Simulation summary

| formula | case | theory | energy relative to the unstrained cell [meV/atom] | mean in-plane stress, positive in tension [N/m] |
|---|---|---|---|---|
| Zr2S3Se | sheet, +0.8% biaxial strain in its plane | PET-OMat-S+D3(BJ) (machine-learned potential) | 1.476 | 0.797 |